Compound  Space group  System  Method  Mean electron effective mass [m_e]
SeS7  P1  -  HSE06+D3(BJ)  0.70
SbSeCl  R-3m  2D form, 5 ML  r²SCAN+D3(BJ)  0.20
FrK2Ag3Bi2  R-3m  -  r2SCAN  0.24
Cd2SnSe4  I-4  -  r2SCAN  0.14